We ran TASK on r2SCAN geometries on ZnO (hexagonal, P63mc) with 2.78% V occupancy on the Zn site (1.2×10²¹ cm⁻³) (periodic neutral impurities, r2SCAN lattice of the undoped host, spin-orbit coupling neglected) (remark: not checked against measurements) and found that its calculated mean energy of the in-gap dopant band (majority spin, VBM = 0) is 1.60 eV, its calculated lower edge of the spin-up (majority) impurity band in the bandgap relative to E_V is 1.59 eV, its calculated upper limit of the majority-spin band of impurity gap states above the valence-band maximum (VBM) is 1.62 eV, its occupied fraction of the impurity-derived majority-spin gap states is 100 %, its percentage vanadium character of the dopant-induced in-gap band in the majority spin channel is 81 % and its in-gap IB weight on the NN atoms of V (majority spin, ↑) is 12 %.
We ran rev-vdW-DF2 on the reaction CH3OH* → CH2OH* + H* on Ru(0001) precovered with 11.8 F per nm² (1.02 nm² cell) (remark: this method missed its lab check on clean surfaces' barriers; the layer rearranges into a higher form than its reference, and a lower one may exist; the barrier may be too high, as the path starts above the reactants' lowest state) and found that its reverse activation energy relative to the separately adsorbed products is 0.17 eV.
When an antipolar o-HfO2 (001) film (Pbca, freestanding, 6 cation layers thick) (hkl for a 10.0 × 5.2 × 5.0 Å cell, adsorbate-free, 2 Hf → La substitution + 1 O vacancy per 52 Å² cell, La in cation layer 2 (surface = 1)) is calculated with r2SCAN+rVV10 (remark: not checked against measurements; includes a lasting rearrangement of the host; the k-mesh can miss a band edge), the E_vac − E_VBM at the surface closest to the dopants is 6.57 eV, the far-side ionization potential (IP) is 7.08 eV, the electron affinity E_ea of the film face nearer the dopant atoms is 2.66 eV, the electron affinity (E_vac − E_C), far face is 3.18 eV and the calculated band gap (counting any surface states) is 3.9 eV.
We ran PBEsol on HSE06 geometries on a bismuth-on-aluminum substitution in alpha-Al2O3 in #167 (charge +1, spin 1/2, about C3 symmetry, nucleus: Al with 6 O at 1.84 to 2.01 Å, 2.93 Å from the atom with the most spin) (remark: the isotropic part lacks core polarization) and found that its ²⁷Al isotropic hyperfine coupling constant is -3.33 MHz and its ²⁷Al anisotropic hyperfine constant b (A∥ = a + 2b) is 0.27 MHz.
We ran HSE06 on a carbon-on-oxygen substitution in rutile SnO2 (total spin moment of 1 μB in the +5 charge state and 0 μB in the +4 charge state, with a metastable structure in the +4 charge state) (remark: it has rearranged away from the named sites; one charge is never the lowest (negative U); the same atoms are lower as another defect; an unsure charge correction) and found that its (+5/+4) level relative to the valence band maximum is 1.31 eV and its (+5/+4) level's depth below the conduction band minimum is 1.55 eV.
We ran r2SCAN on an O atom (bonded to 3 Ga; 2.46 Å from the defect) at interstitial H (charge -1; as a hydroxyl; nearest metals Ga at 2.4 Å, Ga at 2.6 Å, Ga at 2.8 Å, Ga at 2.9 Å and Ga at 3.1 Å) in amorphous Ga-Zn oxide (Ga:Zn = 2:1) (remark: not checked against measurements; a learned potential made the glass; metals trap two of the electrons; without the cell's charged background, about 0.2 eV higher per unit of positive charge; with the core hole its sign may differ) and found that its initial-state O 1s core-level binding energy shift relative to the O average in the defect-free film is -0.02 eV and its initial-state O 1s core-level binding energy shift relative to the same atom in the defect-free structure is -0.55 eV.
We ran r2SCAN on an O atom (bonded to 1 In and 2 Ga; 3.73 Å from the defect) at interstitial H (charge +1; as a hydroxyl; nearest metals Ga at 2.4 Å, Ga at 2.5 Å, Ga at 2.9 Å, Ga at 2.9 Å and In at 3.4 Å) in In-Ga-Zn oxide (amorphous, 2:3:1 metal atomic ratio) (remark: such values missed their lab check; a learned potential made the glass) and found that its nuclear quadrupole coupling constant C_Q of ¹⁷O is 5.71 MHz and its asymmetry parameter η of the electric field gradient tensor is 0.45.
We ran r2SCAN on HSE06 geometries on the boron-zirconium pair (B_Al–Zr_Al) in aluminum nitride AlN (charge -1, spin 1, about Cs symmetry, nucleus: B with 3 N at 1.45 to 1.54 Å, part of the defect, 2.98 Å from the atom with the most spin) (remark: sensitive to the k-mesh; in a test radical the isotropic part was over 25% off the all-electron value) and found that its isotropic component of the boron-11 hyperfine interaction is 24.3 MHz and its dipolar hyperfine coupling T of ¹¹B (A∥ = a_iso + 2T) is 1.60 MHz.